{"formula": "Al2 Cu1", "sg": "I4/mcm, tetragonal", "case": "La substituting for Cu (La_Cu)", "xc": "DFT (r2SCAN)", "La magnetic moment [μB]": 0, "relaxation volume ΔV_rel [Å3]": 37.1, "d_min(La-Cu) [Å]": 2.66, "d_min(La-Al) [Å]": 2.82}